{"compound": "Ti2TaNbSi2Ge2", "space_group": "Pmm2", "method": "PW91", "remark": "doubtful: it includes the strain energy of another functional's geometry", "energy of mixing from TiNbSiGe and TiTaSiGe in the Pmmn structure [meV/atom]": -0.335}